Simulation summary

turquoise (CuAl<sub>6</sub>(PO<sub>4</sub>)<sub>4</sub>(OH)<sub>8</sub>·4H<sub>2</sub>O) by HSE06 => magnitude of the largest Cu magnetic moment within atomic spheres 0.75 μ_B
MgFe2O2(BO3) (Pbam) by HSE06 => magnitude of the largest Fe magnetic moment within atomic spheres 4.00 μ_B